At the r2SCAN meta-GGA level, CePu2H8 [Immm] shows a Pu 5f electron count per atom (filled states) of 5.5, a centre of gravity of the occupied Pu 5f states with respect to the Fermi energy of -1.23 eV, a H 1s electron count per atom (filled states) of 1.0 and a centre of gravity of the occupied H 1s states with respect to the Fermi energy of -4.76 eV.
At the r2SCAN+rVV10 level, PuNI [P4/nmm] shows a Pu 6d electron count per atom (filled states) of 1.6, an occupied Pu 6d band center relative to the valence band maximum of -3.61 eV, a Pu 5f electron count per atom (filled states) of 5.0, an occupied Pu 5f band center relative to the valence band maximum of -1.69 eV, a N 2p electron count per atom (filled states) of 3.7 and an occupied N 2p band center relative to the valence band maximum of -3.14 eV.
According to r2SCAN+U, SmVO3 [P21/c] has a Sm 5d electron count per atom (filled states) of 1.2, an occupied Sm 5d band center relative to the valence band maximum of -4.65 eV, a V 3d electron count per atom (filled states) of 3.1, an occupied V 3d band center relative to the valence band maximum of -2.43 eV, an O 2p electron count per atom (filled states) of 5.0 and an occupied O 2p band center relative to the valence band maximum of -4.12 eV.
At the r2SCAN meta-GGA level, CoIr5Ga4 [P4/mmm] shows a Ga 4p electron count per atom (filled states) of 2.2 and a centre of gravity of the occupied Ga 4p states with respect to the Fermi energy of -5.44 eV.
At the r2SCAN+rVV10 level, Sr5P3 [P63/mcm] shows a P 3p electron count per atom (filled states) of 4.9 and an occupied P 3p band center relative to the valence band maximum of -2.01 eV.
At the r2SCAN+rVV10 level, Cs6YS4 [P63mc] shows a Cs 5p electron count per atom (filled states) of 5.9, an occupied Cs 5p band center relative to the valence band maximum of -10.81 eV, an Y 4d electron count per atom (filled states) of 1.9, a S 3p electron count per atom (filled states) of 5.2 and an occupied S 3p band center relative to the valence band maximum of -3.46 eV.
According to r2SCAN meta-GGA, Sr5Sn2Sb [I4/mcm] has a Sn 5s electron count per atom (filled states) of 1.7, an occupied Sn 5s band center relative to the valence band maximum of -6.88 eV, a Sn 5p electron count per atom (filled states) of 4.1, an occupied Sn 5p band center relative to the valence band maximum of -1.40 eV, a Sb 5s electron count per atom (filled states) of 1.8 and an occupied Sb 5s band center relative to the valence band maximum of -8.87 eV.
At the r2SCAN meta-GGA level, Li2IrO3 [P-1] shows an Ir 5d electron count per atom (filled states) of 6.8, an occupied Ir 5d band center relative to the valence band maximum of -3.91 eV, an O 2p electron count per atom (filled states) of 5.0 and an occupied O 2p band center relative to the valence band maximum of -4.44 eV.
According to r2SCAN+rVV10, Pu2N2F7 [Cmmm] has a F 2p electron count per atom (filled states) of 5.5 and an occupied F 2p band center relative to the valence band maximum of -5.30 eV.
At the r2SCAN+rVV10 level, La6ReCl10 [P1] shows a Cl 3p electron count per atom (filled states) of 5.4 and an occupied Cl 3p band center relative to the valence band maximum of -5.57 eV.
According to r2SCAN meta-GGA, Sr3Ru2O9 [P-1] has a Ru 4d electron count per atom (filled states) of 5.4, an occupied Ru 4d band center relative to the valence band maximum of -5.22 eV, an O 2p electron count per atom (filled states) of 4.9 and an occupied O 2p band center relative to the valence band maximum of -3.25 eV.
According to r2SCAN meta-GGA, Bi5Ge2O12 [C2/m] has a Ge 4p electron count per atom (filled states) of 0.9, an occupied Ge 4p band center relative to the valence band maximum of -5.34 eV, an O 2p electron count per atom (filled states) of 5.0 and an occupied O 2p band center relative to the valence band maximum of -3.29 eV.
At the r2SCAN meta-GGA level, VCoSi [Pnma] shows a V 3d electron count per atom (filled states) of 4.0, an occupied V 3d band center relative to the valence band maximum of -1.98 eV, a Co 3d electron count per atom (filled states) of 8.0, an occupied Co 3d band center relative to the valence band maximum of -2.15 eV, a Si 3p electron count per atom (filled states) of 3.1 and an occupied Si 3p band center relative to the valence band maximum of -3.99 eV.
At the r2SCAN meta-GGA level, PtAuSbO6 [C2/c] shows a Pt 5d electron count per atom (filled states) of 7.5, an occupied Pt 5d band center relative to the valence band maximum of -3.96 eV, an Au 5d electron count per atom (filled states) of 8.9, an occupied Au 5d band center relative to the valence band maximum of -3.88 eV, a Sb 5s electron count per atom (filled states) of 0.8 and an occupied Sb 5s band center relative to the valence band maximum of -8.51 eV.
According to r2SCAN+rVV10, Sr5BiP2 [I4/mcm] has a Bi 6s electron count per atom (filled states) of 1.8, an occupied Bi 6s band center relative to the valence band maximum of -10.41 eV, a Bi 6p electron count per atom (filled states) of 4.9, an occupied Bi 6p band center relative to the valence band maximum of -1.85 eV, a P 3p electron count per atom (filled states) of 5.0 and an occupied P 3p band center relative to the valence band maximum of -1.99 eV.
According to r2SCAN+rVV10, Ca5BiP2 [I4/mcm] has a Bi 6s electron count per atom (filled states) of 1.8, an occupied Bi 6s band center relative to the valence band maximum of -10.51 eV, a Bi 6p electron count per atom (filled states) of 4.9, an occupied Bi 6p band center relative to the valence band maximum of -1.93 eV, a P 3p electron count per atom (filled states) of 5.0 and an occupied P 3p band center relative to the valence band maximum of -2.13 eV.
At the r2SCAN meta-GGA level, KO2 [Immm] shows a K 3p electron count per atom (filled states) of 6.0, an occupied K 3p band center relative to the valence band maximum of -13.47 eV, an O 2p electron count per atom (filled states) of 4.2 and an occupied O 2p band center relative to the valence band maximum of -4.75 eV.
At the r2SCAN meta-GGA level, Ca5Sn2As [I4/mcm] shows an As 4p electron count per atom (filled states) of 4.9 and an occupied As 4p band center relative to the valence band maximum of -2.10 eV.
According to r2SCAN meta-GGA, Li4FeN2 [P-1] has a Fe 3d electron count per atom (filled states) of 6.4, an occupied Fe 3d band center relative to the valence band maximum of -2.85 eV, a N 2p electron count per atom (filled states) of 4.7 and an occupied N 2p band center relative to the valence band maximum of -2.48 eV.
According to r2SCAN meta-GGA, Sr5Ge2Bi [I4/mcm] has a Ge 4s electron count per atom (filled states) of 1.7, an occupied Ge 4s band center relative to the valence band maximum of -7.80 eV, a Ge 4p electron count per atom (filled states) of 4.0, an occupied Ge 4p band center relative to the valence band maximum of -1.52 eV, a Bi 6s electron count per atom (filled states) of 1.8 and an occupied Bi 6s band center relative to the valence band maximum of -10.69 eV.
According to r2SCAN meta-GGA, PuAuAs2 [P4/nmm] has a Pu 6d electron count per atom (filled states) of 2.5, a Pu 5f electron count per atom (filled states) of 5.3, a centre of gravity of the occupied Pu 5f states with respect to the Fermi energy of -1.08 eV, an Au 5d electron count per atom (filled states) of 9.6, a centre of gravity of the occupied Au 5d states with respect to the Fermi energy of -4.82 eV and an As 4s electron count per atom (filled states) of 1.5.
According to r2SCAN+U+rVV10, Tl2CrCl3F [Cmmm] has a Cl 3p electron count per atom (filled states) of 5.5, an occupied Cl 3p band center relative to the valence band maximum of -3.80 eV, a F 2p electron count per atom (filled states) of 5.7 and an occupied F 2p band center relative to the valence band maximum of -5.96 eV.
At the r2SCAN meta-GGA level, Ca5Si2Bi [I4/mcm] shows a Si 3p electron count per atom (filled states) of 4.1, an occupied Si 3p band center relative to the valence band maximum of -1.99 eV, a Bi 6s electron count per atom (filled states) of 1.8, an occupied Bi 6s band center relative to the valence band maximum of -11.07 eV, a Bi 6p electron count per atom (filled states) of 4.9 and an occupied Bi 6p band center relative to the valence band maximum of -2.56 eV.
At the r2SCAN meta-GGA level, Co2Ni3Pt3 [Pmmm] shows a Co 3d electron count per atom (filled states) of 7.6, a centre of gravity of the occupied Co 3d states with respect to the Fermi energy of -2.73 eV, a Ni 3d electron count per atom (filled states) of 8.7, a centre of gravity of the occupied Ni 3d states with respect to the Fermi energy of -2.22 eV, a Pt 5d electron count per atom (filled states) of 9.0 and a centre of gravity of the occupied Pt 5d states with respect to the Fermi energy of -3.85 eV.
At the r2SCAN+U+rVV10 level, Fe2OsCl8 [P-1] shows a Fe 3d electron count per atom (filled states) of 6.2, an occupied Fe 3d band center relative to the valence band maximum of -3.71 eV, an Os 5d electron count per atom (filled states) of 6.1, an occupied Os 5d band center relative to the valence band maximum of -3.32 eV, a Cl 3p electron count per atom (filled states) of 5.4 and an occupied Cl 3p band center relative to the valence band maximum of -3.22 eV.
According to r2SCAN meta-GGA, LaFe2Al3 [P6/mmm] has an Al 3p electron count per atom (filled states) of 2.4 and a centre of gravity of the occupied Al 3p states with respect to the Fermi energy of -3.16 eV.
At the r2SCAN meta-GGA level, RbCl2F8 [C2/m] shows a Rb 4p electron count per atom (filled states) of 6.0, an occupied Rb 4p band center relative to the valence band maximum of -7.79 eV, a Cl 3p electron count per atom (filled states) of 3.2, an occupied Cl 3p band center relative to the valence band maximum of -5.44 eV, a F 2p electron count per atom (filled states) of 5.4 and an occupied F 2p band center relative to the valence band maximum of -2.86 eV.
At the r2SCAN meta-GGA level, CeAgCd2 [Fm-3m] shows a Cd 4d electron count per atom (filled states) of 9.9 and a centre of gravity of the occupied Cd 4d states with respect to the Fermi energy of -8.99 eV.
According to r2SCAN+U+rVV10, CaFeCl6 [C2/c] has a Fe 3d electron count per atom (filled states) of 5.8, an occupied Fe 3d band center relative to the valence band maximum of -5.67 eV, a Cl 3p electron count per atom (filled states) of 5.5 and an occupied Cl 3p band center relative to the valence band maximum of -1.67 eV.
According to r2SCAN meta-GGA, Cs2Ni2US4 [C2/m] has a Cs 5p electron count per atom (filled states) of 5.9, a centre of gravity of the occupied Cs 5p states with respect to the Fermi energy of -9.91 eV, a Ni 3d electron count per atom (filled states) of 8.8, a centre of gravity of the occupied Ni 3d states with respect to the Fermi energy of -1.87 eV, a U 6d electron count per atom (filled states) of 2.5 and a U 5f electron count per atom (filled states) of 3.0.
At the r2SCAN meta-GGA level, Ni3Pd4Cu [C2/m] shows a Ni 3d electron count per atom (filled states) of 8.7, a centre of gravity of the occupied Ni 3d states with respect to the Fermi energy of -2.10 eV, a Pd 4d electron count per atom (filled states) of 9.4, a centre of gravity of the occupied Pd 4d states with respect to the Fermi energy of -3.10 eV, a Cu 3d electron count per atom (filled states) of 9.8 and a centre of gravity of the occupied Cu 3d states with respect to the Fermi energy of -2.35 eV.
At the r2SCAN meta-GGA level, Ca5In2Sb [I4/mcm] shows an In 5s electron count per atom (filled states) of 1.5, a centre of gravity of the occupied In 5s states with respect to the Fermi energy of -5.25 eV, an In 5p electron count per atom (filled states) of 3.4, a centre of gravity of the occupied In 5p states with respect to the Fermi energy of -1.16 eV, a Sb 5s electron count per atom (filled states) of 1.8 and a centre of gravity of the occupied Sb 5s states with respect to the Fermi energy of -9.10 eV.